Ga3Al5O12 (Cm), temperature: 300, mass of: Ga, mass: 27.0; Boltzmann equation in PET-MAD, on a structure that the potential relaxed and DFT didn't, with Ga's mass set to 27; MLIP-BTE ⟨κl⟩ at 300 K with one element assigned a different mass: 23.62 W m⁻¹ K⁻¹; largest eigenvalue of the κl tensor at 300 K (Peierls–Boltzmann equation, machine-learned force field, mass of one species rescaled): 32.88 W m⁻¹ K⁻¹; lattice thermal conductivity along the least conductive direction at 300 K (BTE, machine-learned potential, atomic mass of one element changed): 14.14 W m⁻¹ K⁻¹; ratio of κph along the most conductive direction to that along the least conductive at 300 K with one element assigned a different mass (Boltzmann transport, ML force field): 2.32; average κL at 300 K without isotope scattering (MLIP, BTE, one element's mass altered): 23.71 W m⁻¹ K⁻¹; mean frequency-normalised phonon broadening at 300 K from Boltzmann transport using an ML force field with one element's atomic mass artificially changed: 0.87 %